{"formula": "Nb3WMo6", "sg": "Amm2", "xc": "r2SCAN", "remark": "doubtful", "energy of mixing from W2Mo3 and Nb2Mo3 in the I4/mmm structure [meV/atom]": -13.57}